formula & symmetry & theory & theoretical electronic band gap [eV] \\
\hline
tetragonal ZnZrSc & I4mm & r²SCAN & 0.00 \\